rutile TiO2, ruthenium substituting for titanium, charge -1, spin 1/2, about D2h symmetry
functional: DFT-HSE06
total net spin on oxygen atoms: 0.15 electrons
total net spin on ruthenium atoms: 0.83 electrons
total net spin on titanium atoms: 0.02 electrons